DFT results

The band of the bend of CH bonded to two C and Ir (mixed with the C-C stretch of CH bonded to two C and Ir; bend of CH bonded to two C and Ru; the 3rd highest in wavenumber of 5 such; 2 modes per cell) at the reacting site after the step RuCp2 → Ru(C5H5)* + C5H5* on bare Ir(111) (1.0 nm² cell) was studied in GGA-PBEsol (remark: not checked against measurements; the product may have lower forms), where its infrared intensity (per cell, field normal to the surface) equals 0.0 km/mol.
the product complex of the gas-phase protolysis Ru(acac)3 + HCl → Ru(acac)2Cl + Hacac (doublet; Hacac: acetylacetone (enol), acac: acetylacetonate) was studied in PBE0-D3(BJ)//ωB97X-D3(BJ) (remark: not checked against measurements), where its enthalpy at 298 K relative to the separated reactants equals -42.6 kJ/mol.
Within HSE, Si on Ga's site with added H near the interface of Al2O3 on GaN(0001) (3.5 Å from the Al<sub>2</sub>O<sub>3</sub>/Ga-face GaN(0001) interface (interface 1), on the GaN side) (remark: one site in one model; the passivant doesn't stay bonded at the defect) is found to have a net spin moment (charge state +1) of 1 μB and a largest Hirshfeld spin of one atom, on Ga (charge state +1) of 0.30 μB.
Within ωB97M-V/SMD//B3LYP-D4, the aqueous oxidation of the Si-H bond of Si(CH3)3-H (a cluster model of hydrogen-rich SiC or SiCO) by HO2⁻ (3 further explicit waters, etchant at 1 mol/L, multistep oxidation) (remark: this method missed its lab check) is found to have an electronic energy of the reactant complex relative to the separated reactants of -22.0 kJ/mol, an electronic energy of the first transition state relative to the separated reactants (Si-O forms and H transfer) of 49.5 kJ/mol, an electronic energy of the first intermediate relative to the separated reactants (adduct) of 31.0 kJ/mol, an electronic energy of the second transition state relative to the separated reactants (Si-H breaks) of 44.0 kJ/mol, an electronic energy of the second intermediate relative to the separated reactants (with the bond broken and a new group on the center) of -10.7 kJ/mol and an electronic energy of the third transition state relative to the separated reactants (H-O forms and O-O breaks) of 72.7 kJ/mol.